Computed values

Task: estimate the HSE06+D3(BJ) result for Sn₂Hf₃S₅Se₅ [#156].
Answer: calculated smallest direct gap 1.936 eV and hole eff. mass (directional harmonic avg.) 0.281 m_e

Task: estimate the r2SCAN result for SrPbTi2O6 [Pmm2] (on the lattice of CaPbTi2O6).
Answer: calculated smallest direct gap 3.142 eV

Q: What does LDA give for CdMgO₂ [#160]?
A: The calculated smallest direct gap is 0.705 eV.

Q: What does r2SCAN give for ScSb₂S₄Br [#12]?
A: The calculated smallest direct gap is 1.635 eV.

Task: estimate the PBEsol result for Sr₂GeTe₂F₂ [#115].
Answer: calculated smallest direct gap 1.327 eV

Task: estimate the PBE0 result for Zn₂KRbSb₂ [#164].
Answer: calculated smallest direct gap 1.903 eV

Q: What does r2SCAN give for Al₄GaP₅ [#82]?
A: The calculated smallest direct gap is 2.402 eV.

Q: What does HSE06 give for BaZnOTe [P63mc]?
A: The calculated smallest direct gap is 2.962 eV.

Q: What does GLLB-SC give for zinc-blende AlAs [F-43m] (+1.2% shear strain between [001] and [110])?
A: The calculated smallest direct gap is 3.234 eV.
In the lab, unstrained AlAs (F-43m) shows a smallest direct gap of 3.13 eV (Gamma-Gamma).

Task: estimate the evGW0@r2SCAN result for HgK₂Se [#225].
Answer: calculated smallest direct gap 2.907 eV

Q: What does HSE06 give for Na₃PSe₄ [#31]?
A: The calculated smallest direct gap is 2.939 eV.

Task: estimate the r2SCAN result for Ta₂BaO₆ [#123].
Answer: calculated smallest direct gap 3.049 eV
In experiments on Ta2BaO6 (tetragonal, P4/mbm), the band gap is 3.8 eV.